First-principles data

We ran GGA-PBEsol on the (041) surface plane of LaNi2Rh5B2 in Cmmm, orthorhombic and found that its surface energy is 1.86 J/m2.

We ran r2SCAN meta-GGA on the (221) surface plane of Mn3IrB in Pm-3m, cubic (remark: perhaps lowered by a distortion) and found that its surface energy is 1.10 J/m2.

We ran r2SCAN+rVV10 on the (101) surface of Ba2Sb in I4/mmm and found that its surface energy is 0.48 J/m2.

We ran r2SCAN meta-GGA on the (201) surface of BaSrTi2O6 in P4/mmm and found that its surface energy is 1.19 J/m2.